Computed values

Crystal & Space group & Case & Method & Remark & Result \\
\hline
AlAsIn2P2 & P3m1 & - & PBEsol+D3(BJ) & - & volume 24 Å³/atom \\
CdHgSTe & P3m1 & in the HgZnSTe lattice & PBE+D3(BJ) & - & computed band gap 0.0 eV \\
Pb2SnTiO6 & Pmm2 & -1.6% biaxial strain in the (001) plane & PBE & - & computed band gap 2.0 eV \\
CS8Si2Sn & P3m1 & - & PBE+D3(BJ) & doubtful & density of states within about 0.4 eV of the Fermi level 0.595 states/eV per atom \\
Ge2O8SiSn & Immm & - & MACE-MPA-0 (machine-learned potential) & - & volume 10 Å³/atom \\
C2GdOs2 & Fddd & - & PBE+U & - & formation energy 0.1 eV/atom \\
CoCu3 & Fm-3m & - & PBEsol & not the ground state & formation energy 0.2 eV/atom \\
La2O6PbTi & R-3 & - & PBE & - & bulk modulus 93 GPa \\